{"compound": "adsorbed magnesium cluster of 4 atoms on the clean W-terminated WC(0001) surface", "system": "lowest form found, unreacted with the surface", "method": "r2SCAN+rVV10", "remark": "this method missed its lab check; the program warned about an electronic state", "energy to detach one atom as an isolated adatom [eV]": 0.24}
{"compound": "Cl-passivated 2×1 Si(100) surface with each dimer atom capped by a single Cl", "system": "one impact of a neutral 25 eV Xe atom, incident along the normal, on a line that passes 1.91 Å from Si 1.2 Å below the top and 0.14 Å from Si 2.5 Å below the top, slab at 0 K, depths below the host's highest atom, negative above it", "method": "r2SCAN molecular dynamics", "remark": "one trajectory, not a mean", "distance from the projectile to its nearest atom (at 67.8 fs) [Å]": 3.10, "distance from the projectile to its nearest atom (at 79.7 fs) [Å]": 2.66, "distance from the projectile to its nearest atom (at 95.3 fs) [Å]": 2.38, "distance from the projectile to its nearest atom (at 134.3 fs) [Å]": 2.51, "distance from the projectile to its nearest atom (at 282.7 fs) [Å]": 2.49, "distance from the projectile to its nearest atom (at 408.7 fs) [Å]": 2.72}
{"compound": "amorphous In-Ga-Zn oxide (In:Ga:Zn = 1:4:1)", "system": "O atom (neighbours Zn at 1.95 Å (which has 5 O), Zn at 1.97 Å (4 O), Zn at 2.09 Å (4 O), In at 2.12 Å (5 O)), defect-free, quenched sample 4, 1 eV broadening, energy scale calibrated to ZnO's measured peak", "method": "r2SCAN with a full core hole", "remark": "not checked against measurements; a learned potential made the glass", "peak cross-section of the O K-edge absorption (1st of 4 peaks) [Mb]": 1.00, "peak cross-section of the O K-edge absorption (2nd of 4 peaks) [Mb]": 0.89, "peak cross-section of the O K-edge absorption (3rd of 4 peaks) [Mb]": 0.53, "peak cross-section of the O K-edge absorption (4th of 4 peaks) [Mb]": 0.52}
{"compound": "Ti2AlN", "space_group": "P63/mmc", "system": "interstitial Cr", "method": "PBEsol on r2SCAN geometries", "magnetic moment of Cr [μB]": 1.26}